{"formula": "trigonal SrTa2O6 (strontium tantalum oxide)", "sg": "No. 162", "case": "biaxial ε∥ = +2.4%, (10-10) plane", "xc": "GLLB-SC", "remark": "doubtful", "electron effective mass m* [m0]": 2.03}
{"formula": "hexagonal WSSe", "sg": "No. 187", "xc": "DFT (LDA)", "electron effective mass m* [m0]": 0.41}
{"formula": "monoclinic Sr2MnO3 (strontium manganese oxide)", "sg": "No. 15", "case": "biaxial ε∥ = -1%, (001) plane", "xc": "DFT-r2SCAN", "remark": "not the ground state", "longest Sr bond length in the first coordination shell [angstrom]": 2.793, "lattice strain perpendicular to the (001) planes [%]": 0.894}
{"formula": "rhombohedral Sn7Ge6Si", "sg": "No. 160", "xc": "DFT-PBEsol", "average DOS within approximately ±0.4 eV of the Fermi level [states/eV per atom]": 0.100}
{"formula": "cubic intermetallic Nb6GaSn", "sg": "No. 200", "case": "constrained to the Nb6AlGa lattice", "xc": "DFT-PBEsol", "average DOS within approximately ±0.2 eV of the Fermi level [states/eV per atom]": 1.414}
{"formula": "cubic CH4", "sg": "No. 217", "case": "external pressure of 1 GPa", "xc": "HSE06+D3", "remark": "doubtful: two programs disagree under rVV10", "lattice constant a [angstrom]": 4.309, "relative change in volume ΔV/V0 [%]": -14.78}
{"formula": "tetragonal Ca3In2O6 (calcium indium oxide)", "sg": "No. 139", "xc": "DFT-HSE06", "atomic volume [A^3/atom]": 14.6}
{"formula": "trigonal LaInWO6 (lanthanum indium tungsten oxide)", "sg": "No. 149", "xc": "GW (G0W0 from r2SCAN)", "calculated minimum direct band gap [eV]": 4.423}
{"formula": "orthorhombic intermetallic Ti6CrOsRu4", "sg": "No. 71", "xc": "DFT-r2SCAN", "remark": "doubtful", "ΔEf [eV atom⁻¹]": -0.69}
{"formula": "Al4ZrGeO10", "sg": "Amm2", "xc": "LAK", "remark": "doubtful: it includes the strain energy of another functional's geometry", "ΔEf [eV atom⁻¹]": -3.07}
{"formula": "WMoS3Se", "case": "freestanding sheet, uniaxial strain of +2% in the sheet plane, transverse to the shortest primitive vector, no Poisson relaxation", "xc": "HISS", "calculated band-gap energy [eV]": 2.08}
{"formula": "monoclinic BaMg2Hg3O6 (barium magnesium mercury oxide)", "sg": "No. 12", "xc": "DFT-r2SCAN", "orientationally averaged effective hole mass (harmonic average) [m0]": 2.563, "modulus of rigidity (Hill average) [GPa]": 26.20, "VRH-averaged elastic modulus E [GPa]": 70.87, "Poisson's ratio from the Hill-averaged bulk and shear moduli": 0.352, "longitudinal acoustic velocity (polycrystalline average) [km s⁻¹]": 3.880}
{"formula": "orthorhombic intermetallic NbNi3", "sg": "No. 59", "case": "sheared by +1.5% between the [010] and [100] axes", "xc": "r2SCAN+rVV10+SOC", "average DOS within approximately ±0.2 eV of the Fermi level [states/eV per atom]": 0.619}
{"formula": "hexagonal Na3Ba3As2Bi", "sg": "No. 189", "case": "external pressure of 3 GPa", "xc": "MACE-MPA-0+D3(BJ) (machine-learned potential)", "atomic volume [A^3/atom]": 28.5}
{"formula": "tetragonal intermetallic Sc5Rh4Cu", "sg": "No. 123", "xc": "DFT-PBEsol", "average DOS within approximately ±0.2 eV of the Fermi level [states/eV per atom]": 0.436}
{"formula": "tetragonal ZrSeS", "sg": "No. 115", "case": "[100] axis strained uniaxially by +0.5%", "xc": "DFT-r2SCAN", "E_strained − E_unstrained [meV atom⁻¹]": 0.116, "uniaxial stress (+ tensile, − compressive) [GPa]": 0.346}
{"formula": "orthorhombic MgHg2ZnO4 (magnesium mercury zinc oxide)", "sg": "No. 25", "xc": "r2SCAN+D3(BJ)", "volumetric mass density [g/cc]": 8.882, "average nearest-neighbor distance ⟨dNN⟩ [angstrom]": 2.065, "lattice constant a [angstrom]": 4.041, "b-axis lattice constant [angstrom]": 4.588, "lattice parameter c [angstrom]": 5.596, "average of the 5 shortest interatomic distances from the Hg site [angstrom]": 2.302}
{"formula": "beta-InSe", "sg": "No. 194", "case": "external pressure of 2 GPa", "xc": "HSE06+D3", "lowest zone-centre optic mode frequency (negative when imaginary) [cm-1]": 20.34}
{"formula": "trigonal UBi2O6 (uranium bismuth oxide)", "sg": "No. 164", "case": "biaxial ε∥ = +0.5%, (0001) plane", "xc": "DSH", "calculated minimum direct band gap [eV]": 3.745}
{"formula": "orthorhombic intermetallic NpPt", "sg": "No. 63", "xc": "optB88-vdW+SOC", "magnetic moment per atom [μ_B/atom]": 1.70}
{"formula": "tetragonal Ag2CuAlSe4 (silver copper aluminum selenide)", "sg": "No. 82", "xc": "PET-MAD-S 1.6 (machine-learned potential)", "remark": "without LO-TO splitting", "ω_max(Γ) [cm-1]": 345}
{"formula": "Cu2ZnSiS4", "sg": "Ama2", "xc": "MACE-MPA-0 (machine-learned potential)", "lowest zone-centre optic mode frequency (negative when imaginary) [cm-1]": 63.16}
{"formula": "Ti4WCu3", "sg": "P4/mmm", "case": "-4.5% biaxial strain in the (100) plane", "xc": "DFT-PBEsol", "atomic volume [A^3/atom]": 14.2}
{"formula": "TiIr2", "sg": "Cmmm", "xc": "DFT-r2SCAN", "ΔEf [eV atom⁻¹]": -0.86}
{"formula": "orthorhombic IrBiTe (iridium bismuth telluride)", "sg": "No. 31", "xc": "DFT-r2SCAN", "incompressibility [GPa]": 113}
{"formula": "monoclinic SnGe5Se12", "sg": "No. 5", "xc": "DFT-PBEsol", "calculated minimum direct band gap [eV]": 1.466}
{"formula": "monoclinic CaMg3Ge8O20", "sg": "No. 6", "xc": "DFT-r2SCAN", "remark": "doubtful", "orientationally averaged effective hole mass (harmonic average) [m0]": 2.632}
{"formula": "orthorhombic SnCdSeTe", "sg": "No. 47", "case": "external pressure of 2 GPa", "xc": "DFT-r2SCAN", "lattice constant a [angstrom]": 5.984, "b-axis lattice constant [angstrom]": 5.972, "lattice parameter c [angstrom]": 5.973, "volumetric mass density [g/cc]": 6.810, "average nearest-neighbor distance ⟨dNN⟩ [angstrom]": 2.986, "average of the 6 shortest interatomic distances from the Cd site [angstrom]": 2.988}
{"formula": "rhombohedral TaWZr2C4 (tantalum tungsten zirconium carbide)", "sg": "No. 166", "xc": "DFT-PBEsol", "average DOS within approximately ±0.2 eV of the Fermi level [states/eV per atom]": 0.298}
{"formula": "monoclinic C4H7N3Se2", "sg": "No. 14", "xc": "rVV10", "remark": "without LO-TO splitting", "ω_max(Γ) [cm-1]": 3300}
{"formula": "Sc2MnRuCo4C2", "sg": "I4/mmm", "xc": "DFT-PBEsol", "atomic volume [A^3/atom]": 11.2}
{"formula": "Nb3Mo3SnGe", "sg": "R3", "xc": "r2SCAN+rVV10", "ΔEf [eV atom⁻¹]": -0.25}